First-principles data

RbKTeO$_3$ (space group P321); DFT (r2SCAN); Te–O nearest-neighbor distance: 1.86 Å; K–O nearest-neighbor distance: 2.68 Å; Rb–O nearest-neighbor distance: 3.03 Å
Sc2MnGa3 (space group P63/mmc); DFT (r2SCAN); Mn–Ga nearest-neighbor distance: 2.60 Å; Sc–Ga nearest-neighbor distance: 2.96 Å